Computed values

[transition-state theory on HSE06-D3(BJ)//r²SCAN+rVV10] a-HfO₂ slab with 6.7 surface OH per nm², reaction C2F3O2* + H2O → CF3COOH + OH* at a full inhibitor layer of CF3COOH (bound by CF3COOH + OH* → C2O2F3* + H2O; 4.2 per nm²), 1.19 nm² supercell, gas pressure 10 Pa (remark: r2SCAN+rVV10 missed its lab check on layers' densities and losses; a higher saddle may lie on the way; an upper limit; one patch of a glass that a learned potential made; the loss may only thin the layer): log10(net TOF / s⁻¹) at 150 °C, without competing reactions = -7.0, log10(net TOF / s⁻¹) at 250 °C, without competing reactions = -5.1, log10(net TOF / s⁻¹) at 350 °C, without competing reactions = -4.2, log10(net TOF / s⁻¹) at 450 °C, without competing reactions = -3.5
[transition-state theory on r²SCAN+rVV10] clean Ru(0001), reaction [C4H11O3Si]H* + HfCl4 → [C4H11O3Si]HfCl3* + HCl at a full inhibitor layer of butyltrihydroxysilane (bound by Si(nBu)(OH)3 → SiC4H11O3* + ½ H2; 5.1 per nm²), 1.57 nm² supercell, gas pressure 10 Pa (remark: not checked against measurements; with estimated vibrations): log10(net TOF / s⁻¹) at 150 °C, without competing reactions = -12.0, log10(net TOF / s⁻¹) at 250 °C, without competing reactions = -9.9, log10(net TOF / s⁻¹) at 350 °C, without competing reactions = -8.4
[transition-state theory on rev-vdW-DF2//r²SCAN+rVV10] amorphous SiO2 with 4.1 OH per nm², reaction O-[C5H10F3Si]* + HfCl4 → O-HfCl3* + [C5H10F3Si]Cl at a full inhibitor layer of (dimethylamino)dimethyl(3,3,3-trifluoropropyl)silane (bound by SiMe2(C2H4CF3)(NMe2) + H* → SiC5H10F3* + C2H7N; 2.1 per nm²), less one molecule per cell,, 1.45 nm² cell, gas at 10 Pa (remark: not checked against measurements; one patch of a glass that a learned potential made; the slab has a lower form; with estimated vibrations): log10(net TOF / s⁻¹) at 150 °C, without competing reactions = -7.4, log10(net TOF / s⁻¹) at 250 °C, without competing reactions = -6.2, log10(net TOF / s⁻¹) at 350 °C, without competing reactions = -5.3
[transition-state theory on r²SCAN+rVV10] pristine (100) surface of TiN, reaction [C2H5O]* + HfCl4 → Cl* + [C2H5O]HfCl3 at a full inhibitor layer of ethanol (bound by EtOH → C2H5O* + ½ H2; 6.7 per nm²), 1.78 nm² supercell, gas pressure 10 Pa (remark: not checked against measurements; from a constrained structure, not a true saddle; in the adsorbed product the ligand only bridges to the surface; the constraint may raise the top; with estimated vibrations): log10(net TOF / s⁻¹) at 150 °C, without competing reactions = -16.2, log10(net TOF / s⁻¹) at 250 °C, without competing reactions = -13.3, log10(net TOF / s⁻¹) at 350 °C, without competing reactions = -11.3
[transition-state theory on r²SCAN+rVV10] clean W(110), reaction MoCl5 → MoCl4* + Cl* at a full inhibitor layer of acetone (bound by acetone → C3H5O* + ½ H2; 4.7 per nm²), 1.48 nm² supercell, gas pressure 10 Pa (remark: not checked against measurements; a product has no bond to the surface, and might desorb; an unconfirmed saddle; each molecule is taken to wait as the bound ion; the adsorbed precursor is ionized, so this holds only at about one per cell; the inhibitors move aside, over an unknown barrier; the product can fall back, so it assumes a further step that takes 1 s; with estimated vibrations): log10(net TOF / s⁻¹) at 250 °C, without competing reactions = -2.6, log10(net TOF / s⁻¹) at 400 °C, without competing reactions = -2.3, log10(net TOF / s⁻¹) at 550 °C, without competing reactions = -3.7
[transition-state theory on optB88-vdW//r²SCAN+rVV10] clean Cu(111), reaction HfCp2Me2 → C12H15Hf* + H* (by C-H scission; HfCp2Me2 = bis(cyclopentadienyl)dimethylhafnium), 0.88 nm² supercell, gas pressure 10 Pa (remark: r2SCAN+rVV10 missed its lab check on sticking probabilities; assumes that the H is carried off): log10(net TOF / s⁻¹) at 150 °C, without competing reactions = -5.3, log10(net TOF / s⁻¹) at 250 °C, without competing reactions = -4.4, log10(net TOF / s⁻¹) at 350 °C, without competing reactions = -3.8, log10(net TOF / s⁻¹) at 450 °C, without competing reactions = -3.3